MgZnPI, two-dimensional (2D) nanosheet, uniaxial ΔL/L_0 = +3% along the in-plane direction orthogonal to a shortest lattice vector; HSE06@PBE (remark: doubtful); electron affinity: 1.91 eV
Al₆TeS₂Se₃, two-dimensional (2D) nanosheet; HSE06@PBE (remark: doubtful); electron affinity: 3.54 eV
VReS4, sheet, +3% uniaxial strain along a shortest lattice vector; PBE; electron affinity: 4.70 eV
GaP, two-dimensional (2D) nanosheet; LDA; electron affinity: 4.02 eV
HfSeTe, two-dimensional (2D) nanosheet; PBE (remark: doubtful); electron affinity: 5.13 eV
As₂Se₃, two-dimensional (2D) nanosheet; PBEsol; electron affinity: 3.82 eV
Sn₃S₂Se₄, two-dimensional (2D) nanosheet, in-plane ε_xx = ε_yy = +1.6%; optB88-vdW (remark: doubtful); electron affinity: 5.49 eV
CuBrCl, sheet; r2SCAN; electron affinity: 6.13 eV
WTe₂, two-dimensional (2D) nanosheet; LAK; electron affinity: 3.24 eV
MoSeTe, two-dimensional (2D) nanosheet; PBE (remark: doubtful); electron affinity: 3.50 eV
ScAsSe₂Te, two-dimensional (2D) nanosheet; LDA (remark: doubtful); electron affinity: 5.16 eV
BiSbSe₃, two-dimensional (2D) nanosheet; r2SCAN (remark: doubtful); electron affinity: 5.00 eV
ZrSnS₄, two-dimensional (2D) nanosheet; PBEsol; electron affinity: 6.29 eV
ordered MoS₁.₅Se₀.₅, two-dimensional (2D) nanosheet, ε = +1.5% along the shortest lattice translation, zero transverse strain; SCAN (remark: doubtful); electron affinity: 4.27 eV
SnI₂, two-dimensional (2D) nanosheet, lattice parameters set to PbI₂ values; SCAN; electron affinity: 3.91 eV
Bi₆SSe₄Te₄, two-dimensional (2D) nanosheet; r2SCAN (remark: doubtful); electron affinity: 4.83 eV